DFT results

Formula & Symmetry & Method & Remark & Offset of the lowest direct gap above the band gap calculated with DD-RSH-CAM [eV] \\
\hline
Cs2SrH4 & I4/mmm & DD-RSH-CAM with spin-orbit coupling & - & 0.00 \\
delafossite SmCuO2 & - & DD-RSH-CAM & 4f levels left out & 0.12 \\
CdZn(SeCN)4 & I-4 & DD-RSH-CAM with spin-orbit coupling & - & 0.27 \\
Cd7In2Te10 & C2 & DD-RSH-CAM with spin-orbit coupling & - & 0.00 \\